Simulation summary

formula  case  method  remark  log10 of the prefactor of the reaction from the adsorbed state in s⁻¹ (250 °C)  log10 of the rate constant of the reaction from the adsorbed state in s⁻¹ (250 °C)
bare (100) face of TiN  reaction Ru(tmm)(CO)3 → Ru(tmm)(CO)2* + CO* (Ru(tmm)(CO)3 = tricarbonyl(trimethylenemethane)ruthenium) at a full inhibitor layer of 1,2-ethanedithiol (bound by ethanedithiol → C2H5S2* + ½ H2; 3.4 per nm²), less one molecule per cell,, 1.78 nm² cell, gas at 10 Pa  transition-state theory on r2SCAN+rVV10  not checked against measurements; from a constrained structure, not a true saddle; its electronic state is in doubt; the reference layer relaxed to a lower form; the top may be a constrained point on the way into the layer; with estimated vibrations  13.1  1.1
bare ruthenium(0001)  reaction RuO4 → RuO3* + O* at a full inhibitor layer of butyltrihydroxysilane (bound by Si(nBu)(OH)3 → SiC4H11O3* + ½ H2; 5.1 per nm²), less one molecule per cell,, 1.57 nm² cell, gas at 10 Pa  transition-state theory on r2SCAN+rVV10  not checked against measurements; from a constrained structure, not a true saddle; the adsorbed precursor is ionized, so this holds only at about one per cell; the reference layer relaxed to a lower form; the top may be a constrained point on the way into the layer; with estimated vibrations  12.1  5.0